r²SCAN run on Al6As5P in C222, No. 21, (001)-plane biaxial strain: +1.5% finished: a = 5.726 Å, unit-cell parameter b = 17.18 Å, lattice parameter c = 5.560 Å, crystal density = 3.446 g/cc, avg. NN distance rNN = 2.439 Å, shortest Al–X distance (X in the first shell) = 2.404 Å
HSE run on C2NbW in R3m, No. 160 (remark: without LO-TO splitting) finished: highest-frequency Γ mode without LO–TO splitting = 740 cm^-1
r²SCAN run on HfIr2Zn in P4/mmm, No. 123 finished: N(E) within ~0.2 eV of EF = 0.189 states/eV per atom, Fermi-surface average of vF = 5.997 10⁵ m/s, directionally averaged bare plasma frequency = 3.699 eV, ab-plane unscreened plasma frequency = 3.459 eV, free-carrier plasma energy in the c direction = 4.137 eV, (ρλ)_avg over directions = 24.96 10⁻¹⁶ Ω m²
SOGGA run on Na2NiZnO4 in P2/m (remark: without LO-TO splitting) finished: highest-frequency Γ mode without LO–TO splitting = 534 cm^-1
r²SCAN run on LaSc2NC2 in P-3m1, on the lattice of LaSc2NO2 finished: lowest zone-center optical phonon frequency (negative if imaginary) = 106.5 cm^-1
r²SCAN run on CoNiAg4 in P4/mmm finished: atomic volume = 15 Å³ per atom
OFR2 run on ZnGa2SiAs4 in I-42m, +1% biaxial strain in the (100) plane finished: atomic volume = 22 Å³ per atom
SevenNet-0 (machine-learned potential) run on C3Hf2Ti2 in I4/mmm, No. 139 finished: GH = 106.5 GPa, VRH-averaged elastic modulus E = 271.4 GPa, second-order elastic constant C11 = 456.7 GPa, second-order elastic constant C12 = 74.87 GPa, second-order elastic constant C13 = 98.43 GPa, second-order elastic constant C33 = 349.2 GPa